| Compound | Space group | Functional | Remark | Result |
|---|---|---|---|---|
| chalcopyrite zinc tin nitride | - | r2SCAN + SOC | The undoped crystal's own electrons and holes change the coefficient by 10 μV/K or more up to 10¹⁹ per cm³ at 600 K and up to 10²⁰ at 900 K, and the second set's often at heavier doping and lower temperature too. Those values, of which some even have their sign reversed, hang on the gap, and on giving electrons and holes the same relaxation time. r2SCAN usually makes a gap too narrow. HSE06 gives these bands a gap of 1.18 eV | undoped conductivity over relaxation time (a, 300 K) 0.0015 ×10¹⁸ per Ω m s; undoped conductivity over relaxation time (a, 600 K) 0.16 ×10¹⁸ per Ω m s; undoped conductivity over relaxation time (a, 900 K) 0.84 ×10¹⁸ per Ω m s; undoped conductivity over relaxation time (c, 300 K) 0.0014 ×10¹⁸ per Ω m s; undoped conductivity over relaxation time (c, 600 K) 0.15 ×10¹⁸ per Ω m s; undoped conductivity over relaxation time (c, 900 K) 0.82 ×10¹⁸ per Ω m s |
| Bi2Ni2HfMg | I-42d | HSE06 + SOC | - | undoped conductivity over relaxation time (300 K) 0.019 ×10¹⁸ per Ω m s; undoped conductivity over relaxation time (600 K) 0.59 ×10¹⁸ per Ω m s; undoped conductivity over relaxation time (900 K) 2.3 ×10¹⁸ per Ω m s |